With harmonic transition-state theory on optB88-vdW//rev-vdW-DF2, we obtain for the reaction Rh(Me-amd)(CO)2* → Rh(CO)2* + Me-amd* on Rh(111) precovered with 10.2 H per nm² (1.57 nm² cell, Me-amd: N,N'-dimethylacetamidinate) (remark: the same calculation in rev-vdW-DF2 missed its lab check on clean surfaces' barriers; a ligand is bound by another atom than usual; the barrier may be far too high, as the path may not begin at the reactant's lowest pose; DFT didn't follow the whole path; may be too fast, as any rise to the separated fragments isn't counted) a lg(k_fwd/s⁻¹) at 200 °C of 8.9, a lg(k_fwd/s⁻¹) at 300 °C of 9.5 and a lg(k_fwd/s⁻¹) at 400 °C of 9.9.